Simulation summary

crystal  system  functional  remark  result
SiBr(CH3)3/Mo(110) adsorption system  -  rev-vdW-DF2  this method missed its lab check  adsorption energy E_ads (negative = bound) -0.83 eV; reaction energy of formation from gaseous CH4, SiH4, HBr and H2 -1.14 eV
InMe3 adsorbed on amorphous SiO2 with 4.1 F per nm²  coverage 0.69 per nm², intact  r²SCAN+rVV10  one small patch, and a learned potential made the glass; the surface is metastable, as it has a lower form  net QTAIM charge of the adsorbate 0.03 e; shift in the local vacuum level above the surface upon adsorption 0.05 eV
amorphous InGaZnO4 (cooled at 3 K/ps)  O atom (bonded to 1 In, 1 Ga and 1 Zn; 3.11 Å from the defect) at interstitial H (charge +1; as a hydroxyl; nearest metals Zn at 2.4 Å, In at 2.6 Å, In at 2.7 Å, Zn at 2.9 Å and Zn at 3.0 Å)  LAK on r²SCAN geometries  such values missed their lab check; a learned potential made the glass  electric quadrupole coupling constant C_Q of the O-17 nucleus 3.78 MHz
clean InP(001)-2×4 with mixed dimers  neutral Sb atom on P's site, 2.77 nm² cell  rev-vdW-DF2//r²SCAN+rVV10  r2SCAN+rVV10 missed its lab check  segregation energy from the seventh atomic layer to the top atomic layer (negative if favourable) -0.80 eV; segregation energy from the seventh atomic layer to the third atomic layer (negative if favourable) -0.35 eV; segregation energy from the seventh atomic layer to the fifth atomic layer (negative if favourable) -0.10 eV
bare Ru(0001) surface  ordered monolayer of the thiol C11H22S (R-SH → RS* + ½ H2, R = undec-10-enyl), 4.54 molecules per nm², 2 per cell  r²SCAN+rVV10 on rev-vdW-DF2 geometries  not checked against measurements  SAM formation energy per molecule vs the unfunctionalized surface and gas-phase precursor (negative if exothermic) -3.20 eV; substrate workfunction (WF) before SAM deposition 5.16 eV
amorphous HfO2 surface with 6.7 F atoms per nm²  reaction aniline → NHPh* + H* (by N-H scission), 1.19 nm² cell  optB88-vdW//r²SCAN+rVV10  not checked against measurements; one patch of a glass that a learned potential made; the slab has a lower form  reaction energy from the separated reactants to the adsorbed products -0.36 eV
clean NiSi(010) (Pnma setting, b the shortest axis)  Sn atom (in Cl2Sn; bonded to 2 Cl, and to Si of the surface) of reacted SnCl4 (split into Cl2Sn (on Ni and Si) and 2 × Cl (on Si)), coverage 0.89 per nm²  PBEsol ΔSCF on r²SCAN+rVV10 geometries  not checked against measurements; the thin slab distorts; the surface is metastable, as it has a lower form; other products may be lower  ΔBE(Sn 3d5/2) vs. Sn bonded to 4 Cl in gas-phase SnCl4, after adding the work function Φ of the adsorbate-free surface -4.40 eV
gaseous Ni(NH3)  name: amminenickel  ωB97M-V without VV10//ωB97X-D3(BJ)  a ground state's spin is unsure; spin-contaminated  μ 4.43 D
GaF3 (01-12) facet at its site of sixfold coordination  ligand transfer F* + AlCl(CH3)2 → Cl* + AlF(CH3)2, which hands Cl to a top Ga atom (originally bonded to 6 F), 2.01 nm² cell  HSE06-D3(BJ)//r²SCAN+rVV10  r2SCAN+rVV10 missed its lab check on barriers; a higher saddle may lie on the way; a lower path may exist  Ea from the initial state of the path 1.04 eV; apparent activation barrier relative to the separated reactants -1.16 eV; barrier for the reverse step, starting from the adsorbed products 1.76 eV; max_(i<j) (Ej − Ei) along the reaction path, including desorption 2.46 eV
Σ51 (551)[1-10] symmetric tilt grain boundary in bcc W  -  r2SCAN  this method missed its lab check  γGB 2.351 J m-2; excess volume per unit interface area 0.25 Å
stepped silicon (001)-(2×1) surface, rebonded SB edge structure, all other surface sites capped by H  reaction PH3(g) → PH2* + H* (dissociative adsorption) at the two atoms of the upper terrace's last dimer (bare Si and bare Si), 4.73 nm² cell  transition-state theory on RPBE//r²SCAN+rVV10  r2SCAN+rVV10 missed its lab check on barriers  log rate (base 10, s⁻¹ per free site) with the gas at 1 Torr as the initial state, at 400 °C 1.9; log rate (base 10, s⁻¹ per free site) with the gas at 1 Torr as the initial state, at 600 °C 2.0; log rate (base 10, s⁻¹ per free site) with the gas at 1 Torr as the initial state, at 800 °C 2.1; log rate (base 10, s⁻¹ per free site) with the gas at 1 Torr as the initial state, at 1000 °C 2.3; log10 k_ads→TS (k in s⁻¹) at 400 °C 9.2; log10 k_ads→TS (k in s⁻¹) at 600 °C 10.0